Calculations on the reaction O-H* + GaMe3 → O-GaMe2* + CH4 (GaMe3 = trimethylgallium) at a full inhibitor layer of (dimethylamino)trimethylsilane (bound by SiMe3(NMe2) + H* → SiC3H9* + C2H7N; 2.5 per nm²) on amorphous HfO2 with 6.7 OH per nm² (1.19 nm² cell) with rev-vdW-DF2//r2SCAN+rVV10 (remark: not checked against measurements; one patch of a glass that a learned potential made) yield an apparent barrier (transition state vs. separated reactants) of 0.11 eV, a ΔE‡ (from the adsorbed state) of 0.52 eV, a change in transition-state energy on inhibition, inhibited minus uninhibited, most favourable site on each surface of 0.54 eV, a ΔE_rxn (separated reactants → adsorbed products) of -1.38 eV and a ΔE_rxn (separated reactants → separated products) of -1.41 eV. With transition-state theory on rev-vdW-DF2//r2SCAN+rVV10, we obtain for the reaction [C4H11O3Si]* + Mo(CO)6 → [C4H11O3Si]Mo(CO)5* + CO at a full inhibitor layer of butyltrihydroxysilane (bound by Si(nBu)(OH)3 → SiC4H11O3* + ½ H2; 5.6 per nm²), less one molecule per cell, on TiN(100) (clean surface) (1.78 nm² supercell, gas pressure 10 Pa) (remark: not checked against measurements; a higher saddle may lie on the way; a structure isn't fully relaxed; from a constrained structure, not a true saddle; with estimated vibrations) a log10 k_r (reverse reaction, k_r in s⁻¹) at 250 °C of 3.8 and a log10 γ (γ = reaction probability per collision) at 250 °C of -32.0. With optB88-vdW//r2SCAN+rVV10, we obtain for the reaction O-H* + Ir(MeCp)(chd) → O-Ir(MeCp)(chd·H)* (Ir(MeCp)(chd) = (1,3-cyclohexadiene)(methylcyclopentadienyl)iridium) on amorphous SiO2 with 4.1 OH per nm² (1.45 nm² cell) (remark: not checked against measurements; one patch of a glass that a learned potential made; the slab has a lower form) a ΔE_rxn (separated reactants → adsorbed products) of -1.32 eV. Calculations on the reaction Ru(tmm)(CO)3 → Ru(tmm)(CO)2* + CO* (Ru(tmm)(CO)3 = tricarbonyl(trimethylenemethane)ruthenium) at a full inhibitor layer of (dimethylamino)trimethylsilane (bound by SiMe3(NMe2) → SiC3H9* + C2H6N*; 1.1 per nm²) on Ru(0001), with a quarter layer of O in hcp hollows (2×2) (1.76 nm² cell, gas at 10 Pa) with transition-state theory on rev-vdW-DF2//r2SCAN+rVV10 (remark: not checked against measurements; a higher saddle may lie on the way; from a constrained structure, not a true saddle; the inhibitors move aside, over an unknown barrier; with estimated vibrations) yield a lg(k/s⁻¹) for the reaction starting from the adsorbed state, 250 °C of 8.2. Calculations on the reaction Hf(NMe2)4 → C8H23HfN4* + H* (by C-H scission; Hf(NMe2)4 = tetrakis(dimethylamido)hafnium) at a full inhibitor layer of octylphosphonic acid (bound by OctPO3H2 → PC8H18O3* + ½ H2; 5.4 per nm²), less one molecule per cell, on bare (110) face of tungsten (in-plane cell area 1.48 nm²) with r2SCAN+rVV10 (remark: not checked against measurements; from a constrained structure, not a true saddle; the inhibitors move aside, over an unknown barrier; the reference layer relaxed to a lower form) yield an apparent barrier (transition state vs. separated reactants) of 5.88 eV, a ΔE‡ (from the adsorbed state) of 6.44 eV and a change in transition-state energy on inhibition, inhibited minus uninhibited, most favourable site on each surface of 9.50 eV.